electron-induced dipolar dissociation of gaseous Ru(O2CH)2 into Ru(O2CH)⁺ and O2CH⁻ / B2GP-PLYP-D3(BJ)//ωB97X-D3(BJ) (remark: not checked against measurements) / thermochemical threshold energy at 0 K: 8.84 eV
gas-phase dissociative electron attachment e⁻ + GeCl2(OEt) → GeCl(OEt) + Cl⁻ / B2GP-PLYP-D3(BJ)//ωB97X-D3(BJ) (remark: not checked against measurements) / thermochemical threshold energy at 0 K: -1.70 eV
the gas-phase dissociative ionization e⁻ + SiEt(NMe2) → SiEt⁺ + NMe2 + 2 e⁻ / ωB97M-V//ωB97X-D3(BJ) (remark: not checked against measurements) / thermochemical threshold energy at 0 K: 10.61 eV
gas-phase dissociative electron attachment e⁻ + CuF(vtms) → Cu(vtms) + F⁻, vtms: vinyltrimethylsilane / PBE0-D3(BJ)//ωB97X-D3(BJ) (remark: not checked against measurements) / thermochemical threshold energy at 0 K: 2.38 eV
gas-phase dissociative ionization e⁻ + AgCp → Ag⁺ + Cp + 2 e⁻ / ωB97M-V//ωB97X-D3(BJ) (remark: not checked against measurements) / thermochemical threshold energy at 0 K: 8.83 eV
the gas-phase dissociative ionization e⁻ + MoCl3 → MoCl2 + Cl⁺ + 2 e⁻ / PBE0-D3(BJ)//ωB97X-D3(BJ) (remark: not checked against measurements) / thermochemical threshold energy at 0 K: 16.92 eV
gas-phase DEA reaction TaH4 + e⁻ → TaH3⁻ + H / r2SCAN-D4//ωB97X-D3(BJ) (remark: not checked against measurements) / thermochemical threshold energy at 0 K: 1.97 eV
e + IrH(CO)2 → H + Ir(CO)2+ + 2e (dissociative ionization, gas phase) / r2SCAN-D4//ωB97X-D3(BJ) (remark: not checked against measurements; a ground state's spin is unsure) / thermochemical threshold energy at 0 K: 11.41 eV
gas-phase dissociative electron attachment e⁻ + Re(OMe) → Re + OCH3⁻ / r2SCAN-D4//ωB97X-D3(BJ) (remark: not checked against measurements) / thermochemical threshold energy at 0 K: 1.59 eV
dissociation of an isolated NOI molecule into NO and I⁻ upon capture of a free electron / CCSD(T)//ωB97X-D3(BJ) (remark: not checked against measurements) / thermochemical threshold energy at 0 K: -2.34 eV
dissociative electron attachment to gas-phase NCl yielding Cl⁻ and N / CCSD(T)//ωB97X-D3(BJ) (remark: not checked against measurements) / thermochemical threshold energy at 0 K: -0.91 eV
the gas-phase dissociative ionization e⁻ + Ru(C6H6)(C4H6) → Ru(C6H6)⁺ + 1,3-C4H6 + 2 e⁻, ligand: butadiene / B2GP-PLYP-D3(BJ)//ωB97X-D3(BJ) (remark: not checked against measurements) / thermochemical threshold energy at 0 K: 10.27 eV